SnGeSi₆O₁₆ in C2/m was studied in DFT-HSE06 (remark: doubtful: it includes the strain energy of another functional's geometry), where its GeSi₃O₈–SnSi₃O₈ mixing energy (C2/m endmembers as reference) equals 12.65 meV/atom.